First-principles data

Q: What does r²SCAN give for ZnBaO2 (space group Cmcm)?
A: The energy of formation is -2.26 eV/atom.

Q: What does r²SCAN give for OsCe2Si (space group R3m)?
A: The largest atomic moment is 0.32 μB, the magnetisation is 0.00 T and the lead of parallel spins over the best other order is -2 meV per magnetic atom.

Q: What does GGA-PBEsol give for Ni2Sc2Si (space group Immm)?
A: The bulk modulus is 132 GPa.

Q: What does r2SCAN, from the Fermi surface give for Rh8Ti (space group I4/mmm)?
A: The mean plasma frequency is 4.70 eV.